Computed values

Within r2SCAN+rVV10, the cubic PbS (111)/hexagonal CdSe (10-10) interface is found to have a work of separation of 0.565 J/m², a shortest distance across of 2.61 Å and an interface dipole of -1.14 eV.